DFT results

Compound & Symmetry & Method & Result \\
\hline
KBaCoH6 & F-43m & r2SCAN meta-GGA & maximum thickness-mode coupling k_t² for longitudinal bulk acoustic waves 0.2 %; maximum longitudinal piezoelectric coefficient d33 2.6 pC/N; piezoelectric coefficient e33 along the direction of its maximum 0.09 C/m2; highest longitudinal piezoelectric g constant 39.0 mV m/N; piezoelectric d coefficient for hydrostatic loading 0.0 pC/N; max. piezoelectric shear coefficient d_shear 4.5 pC/N \\
Na2TeO3 & Cm & r2SCAN meta-GGA & maximum thickness-mode coupling k_t² for longitudinal bulk acoustic waves 41.0 %; piezoelectric coefficient e33 along the direction of its maximum 1.45 C/m2; maximum effective transverse piezoelectric coefficient e31,f 1.48 C/m2; maximum piezoelectric energy-harvesting FOM (e31,f)²/(ε_0ε_r) 15.7 GPa; piezoelectric d coefficient for hydrostatic loading 34.5 pC/N; k²_max (thickness-shear mode) 65.5 % \\
KI2O5F & Cm & r²SCAN+rVV10 & maximum thickness-mode coupling k_t² for longitudinal bulk acoustic waves 42.8 %; maximum longitudinal piezoelectric coefficient d33 63.0 pC/N; piezoelectric coefficient e33 along the direction of its maximum 2.70 C/m2; maximum effective transverse piezoelectric coefficient e31,f 0.69 C/m2; highest longitudinal piezoelectric g constant 400.2 mV m/N; maximum piezoelectric energy-harvesting FOM (e31,f)²/(ε_0ε_r) 5.0 GPa \\
Na2CdSiS4 & I-4 & r2SCAN meta-GGA & maximum thickness-mode coupling k_t² for longitudinal bulk acoustic waves 5.1 %; maximum longitudinal piezoelectric coefficient d33 29.1 pC/N; piezoelectric coefficient e33 along the direction of its maximum 0.47 C/m2; maximum effective transverse piezoelectric coefficient e31,f 0.83 C/m2; highest longitudinal piezoelectric g constant 310.8 mV m/N; maximum piezoelectric energy-harvesting FOM (e31,f)²/(ε_0ε_r) 8.5 GPa \\